Computed values

Task: estimate the r²SCAN result for the Σ7(321)[-111] symmetric tilt GB of CsCl-type NiAl with Co replacing Ni (solute concentration per unit boundary area: 3.26 nm⁻²).
Answer: shortest Co-Al distance 2.39 Å, shortest Co-Ni distance 2.79 Å, Bader charge of the Co solute -2.09 e and expansion normal to the boundary, relative to the clean one 0.01 Å